Computed values

tetragonal RbKCd$_{2}$As$_{2}$ (P4mm, no. 99) was studied in r2SCAN (remark: doubtful), where its hole eff. mass (directional harmonic avg.) equals 0.477 m₀.
Within LDA, monoclinic SnPbHgO$_{2}$Cl$_{2}$ (Cm, no. 8) is found to have a hole eff. mass (directional harmonic avg.) of 1.200 m₀, a Voigt–Reuss–Hill shear modulus of 17.65 GPa, a modulus of elasticity (Hill average) of 47.55 GPa, a frequency of the highest optical mode at Γ in the computed cell of 529.9 cm⁻¹, a Hill-averaged Poisson ratio of 0.347 and a v$_{L}$ (polycrystal) of 3.149 km s⁻¹.
Sn3ZrSe8 (P-3m1) was studied in PBEsol, where its hole eff. mass (directional harmonic avg.) equals 0.260 m₀.
orthorhombic Cd$_{2}$Zn$_{2}$SSe$_{3}$ (Amm2, no. 38) was studied in PBEsol, where its hole eff. mass (directional harmonic avg.) equals 0.198 m₀, its Voigt–Reuss–Hill shear modulus equals 21.48 GPa, its modulus of elasticity (Hill average) equals 57.62 GPa, its Hill-averaged Poisson ratio equals 0.341 and its v$_{L}$ (polycrystal) equals 4.080 km s⁻¹.